Calculated properties

DFT-PBE gives monoclinic MnMgOSe in Pm (fixed MgMnOS cell) a highest spin moment of any atom of 4.002 μB.
DFT (r2SCAN) gives In2RuFeO6 in R3 (remark: doubtful) a highest spin moment of any atom of 4.014 μB.
DFT-PBE gives TiCrPt4 in P63/mmc a highest spin moment of any atom of 3.570 μB.
MS2 predicts that a two-dimensional structure of CrCl3 (strained +1.5% along both in-plane axes) has a highest spin moment of any atom of 2.701 μB.
rSCAN gives trigonal Mn4CaBa3O12 in P-3m1 (remark: not the ground state) a highest spin moment of any atom of 2.707 μB.
PBE+U predicts that Sr2InFeO5 in Ima2 has a highest spin moment of any atom of 4.210 μB.
r2SCAN+rVV10 gives tetragonal InMn2NaTe4 in I-42m a highest spin moment of any atom of 4.317 μB.
HSEsol gives tetragonal ScFeLa2O6 in P4/mmm (fixed La2FeAlO6 cell) a highest spin moment of any atom of 1.714 μB.
PBE+U predicts that tetragonal InFe4Gd7Ge12 in P4/m has a highest spin moment of any atom of 6.930 μB.
hybrid DFT (HSE06) gives trigonal CrLiPBr in P3m1 a highest spin moment of any atom of 3.262 μB.
DFT (LDA) predicts that monoclinic MnBeAsCl in Cm (fixed BeMnPCl cell) has a highest spin moment of any atom of 4.374 μB.
HSEsol predicts that MnMoN2 in P-6m2 (at 12 GPa) has a highest spin moment of any atom of 2.917 μB.
DFT-PBE predicts that CoPtGe3 in Pnma has a highest spin moment of any atom of 0.370 μB.
DFT (r2SCAN) gives hexagonal CrInBaO4 in P-6 a highest spin moment of any atom of 2.920 μB.
DFT (r2SCAN) predicts that Rb2Fe3SnF12 in R-3m has a highest spin moment of any atom of 3.700 μB.
HSE03 predicts that CrAuO2 in R-3m (at 10 GPa) has a highest spin moment of any atom of 2.425 μB.
hybrid DFT (HSE06) gives orthorhombic MnCd2O4 in Fmmm a highest spin moment of any atom of 2.849 μB.
DFT (r2SCAN) gives orthorhombic Nb2Fe2O7 in Ima2 a highest spin moment of any atom of 3.610 μB.
DFT (r2SCAN) gives CdNi3Mn4O12 in Im-3 a highest spin moment of any atom of 2.790 μB.
DFT-PBE predicts that orthorhombic Fe2PbO4 in Ama2 (remark: not the ground state) has a highest spin moment of any atom of 3.948 μB.
DFT (r2SCAN) gives orthorhombic Li2GeMn3O8 in Cmc2_1 a highest spin moment of any atom of 3.690 μB.
PBE+U gives iron åkermanite (FeCa2Si2O7) a highest spin moment of any atom of 3.710 μB.
DFT-PBEsol predicts that tetragonal NdLaAg2O4 in I-4m2 has a highest spin moment of any atom of 2.740 μB.
PBEsol+U predicts that CrTaO4 in Cmmm (-2% biaxial strain in the (001) plane) has a highest spin moment of any atom of 2.702 μB.